Computed values

| crystal | symmetry | method | net magnetic moment μ [μB/atom] |
|---|---|---|---|
| Bi3Nb3TeO14 | R3 | r2SCAN | 0.00 |
| Al2SiO5 | R32 | r2SCAN | 0.00 |